According to r2SCAN+rVV10 with HSE06 band edges, F on S's site in PtP2S6 (C2) (site 4c at 0.24 -0.0 0.76) has an unpaired electron count at charge +1 of 0.00, an unpaired electron count at charge 0 of 1 and an unpaired electron count at charge -1 of 0.00.